Calculated properties

| compound | symmetry | system | functional | work function [eV] |
|---|---|---|---|---|
| (101)-oriented Fe2YB2 surface | #139 | outermost layer half a layer of Y, subsurface Fe | DFT-r2SCAN | 3.20 |
| ScTiNi2Sn2 | R3m | (0001) surface, ending in Sc over Ni | DFT-r2SCAN | 3.01 |
| (111)-oriented Co7Nb2 surface | #69 | outermost layer half a layer of Co, subsurface Nb | DFT-r2SCAN | 3.80 |
| (40-1)-oriented PdNb2Se2S4 surface | #12 | outermost layer Se, subsurface S, Nb, S and Pd | r2SCAN+rVV10 | 5.73 |
| (001)-oriented Zr4GeSi surface | #124 | outermost layer 4 Zr, subsurface GeSi | DFT-r2SCAN | 3.94 |
| (20-1)-oriented Zr2Hf2C3 surface | #12 | outermost layer Zr, subsurface C | DFT-r2SCAN | 3.62 |
| (100)-oriented GaIr2Sc surface | #123 | outermost layer ScIr, subsurface IrGa | DFT-r2SCAN | 4.32 |
| (111)-oriented B2 ZnAu surface | #221 | outermost layer half a layer of Au, subsurface Zn | DFT-r2SCAN | 4.59 |
| Cr2VTe4 | C2/m | (100) surface, ending in Te over Cr | DFT-r2SCAN | 5.04 |
| (100)-oriented Rh2Eu surface | #227 | outermost layer half a layer of Rh, subsurface Eu | DFT-r2SCAN | 3.40 |
| (100)-oriented Ga2Ir4FeMg surface | #123 | outermost layer FeIr2Ga, subsurface MgIr2Ga | DFT-r2SCAN | 5.06 |
| (130)-oriented Zr5HfN3 surface | #65 | outermost layer HfZr2, subsurface 3 N | DFT-r2SCAN | 3.45 |
| EuBi2S4 | Pnma | (001) surface, ending in S over BiS | DFT-r2SCAN | 4.31 |
| (102)-oriented BiY2O5 surface | #14 | outermost layer half a layer of Y, subsurface YBi | DFT-r2SCAN | 3.33 |
| (10-1)-oriented NbTa5C6 surface | #12 | outermost layer NbTa5C6, subsurface NbTa5C6 | DFT-r2SCAN | 3.57 |
| (01-11)-oriented Cr5Ba5O14 surface | #164 | outermost layer Ba, subsurface O | DFT-r2SCAN | 2.89 |